Calculated properties

Formula & Space group & Functional & Electron effective mass [electron masses] \\
\hline
C$_6$H$_6$CeNO$_8$S & P$\bar{1}$ & r2SCAN+rVV10 & 13.00 \\
K$_4$N$_2$Br$_3$ & C2/c & r2SCAN+rVV10 & 42.00 \\
LiCrBO3 & P-1 & r2SCAN+U & 3.10 \\
LaCrSeO$_6$ & P$\bar{3}$1c & r2SCAN+U & 4.20 \\
Rb5TaTl2As4 & Pnma & r2SCAN+rVV10 & 2.80 \\
Te$_2$S$_3$Cl & P$\bar{1}$ & r2SCAN+rVV10 & 0.57 \\
PrCo(CN)$_6$ & P6$_3$/mmc & r²SCAN & 1.60 \\
C$_3$H$_9$NOSi & P2$_1$/c & r2SCAN+rVV10 & 2.70 \\
La$_2$Te$_4$O$_{11}$ & C2/c & r²SCAN & 2.30 \\
K2HI2O6Cl & Pca21 & r²SCAN & 1.00 \\
BaAgCuSe2 & Cmme & r2SCAN+rVV10 & 0.51 \\
Rb2YIO6 & R-3m & r²SCAN & 1.10 \\